Simulation summary

Crystal  Case  Method  Remark  Result
near-interface O vacancy in HfO$_{2}$/Ge(001)  0.4 Å into the amorphous HfO2 from interface 1, the upper (001) face of Ge against HfO2, at a site bonded to 2 Ge + 1 Hf  HSE06  one site in one model; one charge is only metastable; this method missed its lab check  thermodynamic charge-state transition energy (0/-2) from the top of the germanium valence band 0.81 eV; E$_{CBM}$(Ge) − ε(0/-2) -0.14 eV; defect level (0/-2) above E$_{V}$ of a-HfO$_{2}$ 2.70 eV; (0/-2) charge transition level below the CBM of amorphous HfO$_{2}$ 2.86 eV
Sb-substituted Ge dangling-bond site (two Ge and one O back-bonds) near the GeO$_{2}$/Ge(001) interface  0.8 angstroms inside the germanium from interface 1  TASK  one site in one model; one charge is only metastable; the same calculation in HSE06 missed its lab check  thermodynamic charge-state transition energy (+1/0) from the top of the germanium valence band -1.48 eV
Ge vacancy near the Al$_{2}$O$_{3}$/Ge(001) interface  on the Ge side, 3.3 Å from interface 1 (Al$_{2}$O$_{3}$ on the top (001) face of Ge), site with 4 Ge nearest neighbors  TASK  one site in one model; not converged with the cell's size; the same calculation in HSE06 missed its lab check  thermodynamic charge-state transition energy (-2/-3) from the top of the germanium valence band 0.69 eV